ordered Ga0.8In0.2Sb (No. 44) | r2SCAN (remark: doubtful: the gap is so narrow that the bands may be inverted) | orientationally averaged effective hole mass (harmonic average) 0.052 m0
Pt3Ti3Ge2C (No. 119) | mBJ | orientationally averaged effective hole mass (harmonic average) 0.718 m0